DFT results

| crystal | space group | system | functional | remark | result |
|---|---|---|---|---|---|
| amorphous Si3N4 with 4.3 NH2 and 4.3 NH per nm² | - | Si atom (bonded to 4 Cl, and to N of the surface) of intact adsorbed SiCl4, coverage 0.86 per nm² | r2SCAN on r2SCAN+rVV10 geometries | one small patch, and a learned potential made the glass; the surface is metastable, as it has a lower form; a bond of the surface opens | ground-state q_Bader(Si) 2.90 e; final-state partial charge on Si from Bader analysis, including the charge of the core hole 2.33 e; change in adsorbate Bader electron population from the ground state to the core-hole state (overestimates electron transfer) 0.34 |
| pristine p(2×2)-reconstructed Si(100) with buckled dimers | - | surface Si atom (bonded to 3 Si, and to N of the adsorbate; 0.4 Å below the adsorbate-free surface's top heavy atom) beside intact adsorbed HNEtMe, surface concentration Γ = 0.85 nm⁻² | r2SCAN on r2SCAN+rVV10 geometries | - | ground-state q_Bader(Si) 0.25 e; final-state partial charge on Si from Bader analysis, including the charge of the core hole -0.56 e |
| α-quartz SiO2 | P3221 | C on O's site next to N on O's site, charge +1, atom: Si with 3 O at 1.60 to 1.62 Å and 1 N at 1.89 Å, 1.9 Å from the defect | r²SCAN | - | Si Bader charge q (ground state) 3.18 e; shift in the QTAIM atomic charge of Si from its value in the defect-free crystal -0.05 e |
| clean NiSi(010) (Pnma setting, b the shortest axis) | - | surface Si atom (bonded to 6 Ni, and to Zr of the adsorbate; 1.4 Å below the adsorbate-free surface's top heavy atom) beside intact adsorbed ZrCl4, surface concentration Γ = 0.89 nm⁻² | r2SCAN on r2SCAN+rVV10 geometries | the thin slab distorts; the surface is metastable, as it has a lower form; a bond of the surface opens | ground-state q_Bader(Si) 0.20 e; final-state partial charge on Si from Bader analysis, including the charge of the core hole -0.51 e |
| clean CoSi2(111) surface with Si–Co–Si trilayer termination | - | surface Si atom (bonded to 3 Co and 2 Si, and to In of the adsorbate; level with the adsorbate-free surface's top heavy atom; one of 2 alike) beside reacted InCl3 (split into Cl2In (on Co and Si) and Cl (on Co and Si)), surface concentration Γ = 0.91 nm⁻² | r2SCAN on r2SCAN+rVV10 geometries | other products may be lower | ground-state q_Bader(Si) 0.37 e; final-state partial charge on Si from Bader analysis, including the charge of the core hole -0.49 e |
| 4H-SiC | - | interstitial O adjacent to a N-for-C substitution (O_i–N_C), 4H host, defect of charge -1 at the C site having 4 Si atoms 1.89 Å away | r²SCAN | - | average partial charge from Bader analysis of 2 silicon atoms 1.5 Å away from the defect center 2.81 e; Bader partial charge q on one silicon atom lying 2.5 Å from the defect center 2.81 e; Bader partial charge q on one silicon atom lying 2.6 Å from the defect center 2.81 e; average partial charge from Bader analysis of 4 carbon atoms 2.7 Å away from the defect center -2.70 e; Bader partial charge q on one silicon atom lying 2.7 Å from the defect center 2.78 e; Bader partial charge q on one silicon atom lying 2.8 Å from the defect center 2.71 e |
| Si2N2O | Cmc21 | interstitial H adjacent to antisite N on the O sublattice (H_i–N_O), in the q = 0 charge state | r²SCAN | - | average partial charge from Bader analysis of 2 silicon atoms 3.5 Å away from the defect center 3.13 e; average partial charge from Bader analysis of 2 nitrogen atoms 3.6 Å away from the defect center -2.31 e; average partial charge from Bader analysis of 2 silicon atoms 3.8 Å away from the defect center 3.13 e |
| TiSi2(001) (Strukturbericht C54, clean surface) | - | Si atom (bonded to 2 N and 2 C) of intact adsorbed SiMe2(NMe2)2, surface concentration Γ = 0.64 nm⁻² | r2SCAN on r2SCAN+rVV10 geometries | the thin slab distorts; the surface is metastable, as it has a lower form | ground-state q_Bader(Si) 2.91 e |
| H:Si0.5Ge0.5(100)-(2×1) with both atoms of every dimer singly H-terminated | - | surface Si atom (bonded to H and 2 Ge, and to O of the adsorbate; 0.3 Å above the adsorbate-free surface's top heavy atom) beside reacted N2O (split into N2 (with no bond to the surface) and O (on Si)), surface concentration Γ = 0.82 nm⁻² | r2SCAN on r2SCAN+rVV10 geometries | one random arrangement of the alloy; other products may be lower | ground-state q_Bader(Si) 1.73 e; final-state partial charge on Si from Bader analysis, including the charge of the core hole 0.96 e |